Computed values

According to optB88-vdW, ordered Sr0.25Ca0.75O(010) [C2/m] (t_film = 8.6 Å) (remark: doubtful) has an electron affinity of 2.01 eV.

At the PBEsol level, Ga2AlP3(100) [I-4m2] (t_film = 7.7 Å) shows an electron affinity of 4.32 eV.

At the PBEsol level, the (010) surface of Na2AgIn3S6 [C2/m] (5.7 Å film) shows an electron affinity of 3.55 eV.

At the PBEsol level, the neutral W vacancy (VW) in a sheet of tungsten(IV) sulfide (calculated in a cell of 36 atoms) shows an electron affinity of 5.38 eV.

According to PBE, PbCdSSe(10-10) [P6_3mc] (t_film = 10.7 Å) has an electron affinity of 3.86 eV.

At the PBE level, ordered Mg0.25Zn0.75O(010) [Amm2] (t_film = 11.9 Å) shows an electron affinity of 5.80 eV.

Experiment gives CdTe (cubic, F-43m) an electron affinity of 4.28 eV. At the PBEsol level, hexagonal cadmium(II) telluride(11-20) (t_film = 9.2 Å) shows an electron affinity of 3.74 eV.

In experiments on HfO2 (phase not stated), the electron affinity is 2.7 eV. According to HSE06@PBE, rutile hafnium(IV) oxide(001) (t_film = 6.4 Å) has an electron affinity of 1.92 eV.